DFT results

We ran r2SCAN on interstitial H near the interface of SiO2 on the polar faces of 4H-SiC (model 3) (4.7 Å into the 4H-SiC from interface 2, the C face, (000-1), of 4H-SiC against SiO2, bonded to 1 C at charge +1, bonded to 3 Si at charge -1) (remark: one site in one model; shallow levels aren't counted) and found that its equilibrium charge state for EF = E_VBM of 4H-SiC is 1 e and its equilibrium defect charge with EF aligned to the bottom of the conduction band of 4H-SiC is -1 e.